| Compound | Symmetry | Method | Energy relative to the composition-weighted average of Ti₃C₂N and V₃C₂N in their Immm forms [meV/atom] |
|---|---|---|---|
| TiV₂C₂N | #5 | RPA@r2SCAN | 5.661 |